Q: What does PBEsol on HSE06 geometries give for the Ge–vacancy pair in silicon (charge -1, spin 3/2, about C3v symmetry, nucleus: Si with 4 Si at 2.36 to 2.37 Å, 3.94 Å from the atom with the most spin, mean of 6 alike) (remark: the ground state is unsure; the isotropic part lacks core polarization)?
A: The ²⁹Si isotropic hyperfine coupling constant is -7.48 MHz and the ²⁹Si dipolar hyperfine coupling T (A∥ = a_iso + 2T) is -1.28 MHz.